Calculated properties

1. ferroelectric LiNbO3 in R3c: DFT (PBE) (remark: doubtful) effective mass of electrons 1.14 m_e
2. B$_6$N$_5$P in Cm: GLLB-SC effective mass of electrons 0.49 m_e